{"formula": "hcp Ag", "case": "+3% uniaxial strain along [1-100], other dimensions held", "xc": "DFT-PBE", "electronic density of states near the Fermi level (within about 0.2 eV) [states/eV per atom]": 0.289, "mean magnitude of the group velocity on the Fermi surface [10⁵ m/s]": 12.97}
{"formula": "HfTaC2", "sg": "P4/mmm", "xc": "revPBE", "electronic density of states near the Fermi level (within about 0.2 eV) [states/eV per atom]": 0.271, "mean magnitude of the group velocity on the Fermi surface [10⁵ m/s]": 7.931}
{"formula": "Al2MoN2Zr3", "sg": "P3m1", "xc": "DFT (LDA)", "electronic density of states near the Fermi level (within about 0.2 eV) [states/eV per atom]": 0.382}
{"formula": "AlB2-type NbB2", "sg": "P6/mmm", "xc": "DFT-PBE", "electronic density of states near the Fermi level (within about 0.2 eV) [states/eV per atom]": 0.344, "mean magnitude of the group velocity on the Fermi surface [10⁵ m/s]": 8.133}